Simulation summary

| Formula | Symmetry | Theory | Result | experimental value |
|---|---|---|---|---|
| trigonal FPb<sub>3</sub>Se<sub>3</sub>Tl | P3m1 | r²SCAN+rVV10 | volumetric mass density 8.34 g/cc; energy above the convex hull of competing phases 42 meV per atom; cohesive energy E<sub>c</sub> 3.52 eV/atom | - |
| orthorhombic AlCs<sub>2</sub>LiSb<sub>2</sub> | Ibam | r²SCAN+rVV10 | volumetric mass density 4.41 g/cc; cohesive energy E<sub>c</sub> 2.76 eV/atom | - |
| orthorhombic cesium germanium chloride | Cmc2<sub>1</sub> | r²SCAN+rVV10 | volumetric mass density 3.37 g/cc; energy above the convex hull of competing phases -16 meV per atom; cohesive energy E<sub>c</sub> 3.35 eV/atom | CsGeCl3 (hexagonal): density 3.15 g/cm³ (298 K) |
| rhombohedral H<sub>6</sub>K<sub>2</sub>Ti | R32 | r²SCAN | volumetric mass density 1.29 g/cc; cohesive energy E<sub>c</sub> 2.41 eV/atom | - |
| Li2HgSCl2 | Cmc21 | PBEsol | volumetric mass density 3.85 g/cc | - |
| monoclinic As<sub>2</sub>SSn | P2<sub>1</sub>/m | r²SCAN+rVV10 | volumetric mass density 5.20 g/cc; energy above the convex hull of competing phases 8 meV per atom; cohesive energy E<sub>c</sub> 3.42 eV/atom | - |
| hexagonal Au<sub>3</sub>Bi<sub>2</sub>Pb | P-6m2 | r²SCAN | volumetric mass density 12.79 g/cc; cohesive energy E<sub>c</sub> 2.96 eV/atom; total DOS at the Fermi energy 0.35 per eV per atom | - |
| rhombohedral molybdenum tetraboride | R-3m | r²SCAN | volumetric mass density 5.60 g/cc; cohesive energy E<sub>c</sub> 6.30 eV/atom; total DOS at the Fermi energy 0.158 per eV per atom | MoB4 (P63/mmc): density 6.176 g/cm³ |